Computed values

[r2SCAN] Mn3Ag4In (space group I4/mmm) (remark: not the ground state; doubtful: it includes the strain energy of another functional's geometry): formation energy = 0.05 eV/atom
[HSE06] WS2, sheet, -1% biaxial strain in its plane: calculated band gap = 2.40 eV
[r2SCAN] In₅AlP₃Sb₃ (space group Amm2, orthorhombic), lattice parameters set to In₅AlAs₃Sb₃ values: density of states within about 0.4 eV of the Fermi level = 0.364 states/eV per atom
[PBEsol] PbCu3InS4 (space group Ama2): mean electron effective mass = 0.41 m_e
[r2SCAN] CoRuAl (space group P3m1), on the lattice of CoAgAl: density of states within about 0.2 eV of the Fermi level = 0.708 states/eV per atom, spin polarisation near the Fermi level = -8.52 %, largest spin moment on one atom = 2.135 μB
[r2SCAN] La₆Co₂Pd (space group P3̄1m, trigonal), P3̄1m atomic arrangement with 33% mixed pairs: volume = 32.6 Å³/atom
[r2SCAN] Au₄AgIn (space group Cmmm, orthorhombic): volume = 18.2 Å³/atom
[PET-OMat-S (machine-learned potential)] TiRu₂Ga (space group Fm3̄m, cubic), lattice parameters set to TiCo₂Ga values: shear modulus (Hill average) = 130.0 GPa, Young's modulus (Hill average) = 349.9 GPa, elastic constant C11 = 509.4 GPa, elastic constant C12 = 313.6 GPa, elastic constant C44 = 157.2 GPa, Poisson's ratio (Hill average) = 0.346
[TPSSh] Tl₂Al₂Se₃S (space group Pm, monoclinic): onset of strong absorption (10 per μm) = 3.487 eV, reflectance at 589 nm = 20.63 %, refractive index at 589 nm = 2.664, extinction coefficient at 589 nm = 0.000, extinction coefficient at 193 nm = 1.942
[PBEsol] Ruddlesden–Popper Ba₃Hf₂S₇ (space group I4/mmm, tetragonal): formation energy = -1.96 eV/atom
[HSE12s] In₃Se₄ (space group R3̄m, rhombohedral), under uniaxial strain of -3.6% in the [11̄00] direction: calculated band gap = 0.00 eV; vs experimental value: In3Se4 (phase not stated): optical gap = 0.55 eV (approximate, self-doped n-type)
[r2SCAN+D3(BJ)-ATM] C₈H₁₀P₂ (space group P2₁/c, monoclinic), at p = 4 GPa (remark: doubtful): mean electron effective mass = 1.64 m_e
[r2SCAN] B₆AlSb₆As (space group R3m, rhombohedral), at p = 2 GPa: density of states within about 0.4 eV of the Fermi level = 0.101 states/eV per atom
[r2SCAN] Ca3PdGa3Ge2 (space group P-62m), +1% biaxial strain in the (0001) plane: lattice constant a = 7.035 Å, lattice constant c = 4.328 Å, density = 5.201 g/cm³, mean distance to the nearest neighbour = 2.810 Å, shortest distance from Ca to its first shell of neighbours = 2.964 Å, longest distance from Ca to its first shell of neighbours = 3.646 Å
[rVV10] WMo₂TaSe₈ (space group P3m1, trigonal): formation energy = -0.59 eV/atom
[LDA] C₈H₈OS₂ (space group P1̄, triclinic), biaxial ε∥ = +1.5%, (001) plane: hole mass (harmonic mean over directions) = 4.055 m_e
[LDA] Ti₂CrIr₂NiAl₂ (space group P4̄m2, tetragonal): lowest optical phonon at the zone centre (negative if imaginary) = 117.5 cm⁻¹
[MACE-MPA-0 (machine-learned potential)] CsLiAg₄Bi₂ (space group P3m1, trigonal): formation energy = -0.11 eV/atom
[LDA] NbZrN₂ (space group C2/m, monoclinic): formation energy = -2.02 eV/atom
[MACE-MPA-0 (machine-learned potential)] GaAl3P3Bi (space group R3m): shear modulus (Hill average) = 31.27 GPa, Young's modulus (Hill average) = 82.34 GPa, elastic constant C11 = 119.0 GPa, elastic constant C12 = 51.53 GPa, elastic constant C13 = 50.43 GPa, elastic constant C33 = 132.3 GPa
[r2SCAN] Rb4Mg2SnSi (space group Amm2): transverse speed of sound in a polycrystal = 1.623 km/s, elastic Debye temperature = 156.4 K
[HSE06@PBE] BaSrZr₂O₆ (space group Amm2, orthorhombic), biaxial ε∥ = -2%, (100) plane: calculated band gap = 5.09 eV
[PBE0] Sr4Te3S (space group Pm-3m): calculated smallest direct gap = 3.453 eV
[PBEsol] Y2Ni6AlTl3 (space group C2/m): density of states within about 0.4 eV of the Fermi level = 0.856 states/eV per atom